DFT results

When ordered Cs2Mg0.5Cd0.5Sn (Cm) is calculated with PET-OMAD-S (machine-learned potential), the VRH shear modulus G is 4.98 GPa, the VRH-averaged elastic modulus E is 13.00 GPa, the maximum phonon frequency at Γ (simulation cell) is 300.3 cm⁻¹, the total energy with respect to the C2/m configuration with 100% unlike-atom pairs is 0.823 meV atom⁻¹, the Poisson's ratio (Hill) is 0.305 and the longitudinal wave speed c_L in a polycrystal is 2.041 km/s.
When ErPSe4 (I4_1/amd) is calculated with MACE-MPA-0 (machine-learned potential) (remark: doubtful: it relaxed to a cell whose proportions differ from the given one's by over 8%), the VRH shear modulus G is 10.72 GPa, the VRH-averaged elastic modulus E is 28.51 GPa, the c11 is 37.95 GPa, the c12 is 10.80 GPa, the c13 is 26.25 GPa and the c33 is 82.51 GPa.
When KBiHf2O6 (Amm2) is calculated with PET-OMat-S (machine-learned potential), the VRH shear modulus G is 70.36 GPa, the VRH-averaged elastic modulus E is 180.1 GPa, the Poisson's ratio (Hill) is 0.280, the longitudinal wave speed c_L in a polycrystal is 5.331 km/s, the polycrystalline transverse sound velocity is 2.949 km/s and the Debye temperature (elastic) is 402.2 K.
When CdSiO3 (R-3c) is calculated with DFT (PBEsol), the VRH shear modulus G is 123.0 GPa, the VRH-averaged elastic modulus E is 315.7 GPa, the Poisson's ratio (Hill) is 0.284, the longitudinal wave speed c_L in a polycrystal is 7.755 km/s, the polycrystalline transverse sound velocity is 4.262 km/s and the Debye temperature (elastic) is 673.9 K.
When W2Ir3Zn (P4/mmm) is calculated with MACE-MPA-0 (machine-learned potential), the VRH shear modulus G is 156.1 GPa, the VRH-averaged elastic modulus E is 396.5 GPa, the c11 is 593.1 GPa, the c12 is 142.5 GPa, the c13 is 198.3 GPa and the c33 is 365.9 GPa.
We ran PET-MAD-S 1.6+D3(BJ) (machine-learned potential) on calcium astatide (CaAt2) (P-3m1) and found that its VRH shear modulus G is 7.56 GPa, its VRH-averaged elastic modulus E is 19.20 GPa, its c11 is 24.80 GPa, its c12 is 7.48 GPa, its c13 is 9.03 GPa and its c33 is 23.87 GPa.
We ran MEAM (force field) on Fe5Co2Ni (P4_2/mmc) and found that its VRH shear modulus G is 70.63 GPa, its VRH-averaged elastic modulus E is 189.3 GPa, its maximum phonon frequency at Γ (simulation cell) is 298.7 cm⁻¹, its relative energy vs. I4/mmm ordering is 10.37 meV atom⁻¹, its Poisson's ratio (Hill) is 0.341 and its longitudinal wave speed c_L in a polycrystal is 5.984 km/s.
We ran PET-OMat-S+D3(BJ) (machine-learned potential) on Be4HgTe5 (I-4m2) and found that its VRH shear modulus G is 30.71 GPa, its VRH-averaged elastic modulus E is 78.06 GPa, its c11 is 102.1 GPa, its c12 is 23.78 GPa, its c13 is 43.00 GPa and its c33 is 87.35 GPa.
When In6PAs5 (R3) is calculated with PET-MAD-S 1.6 (machine-learned potential), the VRH shear modulus G is 26.64 GPa, the VRH-averaged elastic modulus E is 69.25 GPa, the c11 is 95.32 GPa, the c12 is 43.47 GPa, the c13 is 31.71 GPa and the c33 is 114.2 GPa.
When Ca2Cu3Ga (R-3m) is calculated with SevenNet-l3i5 (machine-learned potential), the VRH shear modulus G is 25.01 GPa, the VRH-averaged elastic modulus E is 66.18 GPa, the c11 is 98.02 GPa, the c12 is 43.23 GPa, the c13 is 44.64 GPa and the c33 is 99.82 GPa.
When In7NAs6 (R3m) is calculated with PET-OMat-S (machine-learned potential), the VRH shear modulus G is 24.12 GPa, the VRH-averaged elastic modulus E is 62.65 GPa, the c11 is 84.33 GPa, the c12 is 37.62 GPa, the c13 is 29.78 GPa and the c33 is 105.0 GPa.
When CdZn2HgSe3Te (Cc) is calculated with Stillinger-Weber (force field), the VRH shear modulus G is 26.71 GPa, the VRH-averaged elastic modulus E is 69.75 GPa, the maximum phonon frequency at Γ (simulation cell) is 304.9 cm⁻¹, the total energy with respect to the Cm configuration with 67% unlike-atom pairs is 4.536 meV atom⁻¹, the Poisson's ratio (Hill) is 0.306 and the longitudinal wave speed c_L in a polycrystal is 3.895 km/s.
When ordered Ni2CuIn0.5Ga0.5 (I4/mmm) is calculated with PET-OMat-S (machine-learned potential), the VRH shear modulus G is 68.26 GPa, the VRH-averaged elastic modulus E is 178.6 GPa, the c11 is 243.2 GPa, the c12 is 89.33 GPa, the c13 is 132.3 GPa and the c33 is 201.8 GPa.
We ran DFT (PBEsol) on Pb2Sn2SSe3 (P4mm) and found that its VRH shear modulus G is 30.10 GPa, its VRH-averaged elastic modulus E is 76.19 GPa, its c11 is 94.98 GPa, its c12 is 59.89 GPa, its c13 is 10.44 GPa and its c33 is 135.9 GPa.
When Mn3Fe4Co (P2/m) is calculated with MACE-MPA-0 (machine-learned potential), the VRH shear modulus G is 73.90 GPa, the VRH-averaged elastic modulus E is 183.6 GPa, the Poisson's ratio (Hill) is 0.242, the longitudinal wave speed c_L in a polycrystal is 5.167 km/s, the polycrystalline transverse sound velocity is 3.014 km/s and the Debye temperature (elastic) is 442.1 K.
When Sc2VAsO8 (Amm2) is calculated with SevenNet-0 (machine-learned potential), the VRH shear modulus G is 42.33 GPa, the VRH-averaged elastic modulus E is 107.6 GPa, the Poisson's ratio (Hill) is 0.271, the longitudinal wave speed c_L in a polycrystal is 6.168 km/s, the polycrystalline transverse sound velocity is 3.458 km/s and the Debye temperature (elastic) is 482.0 K.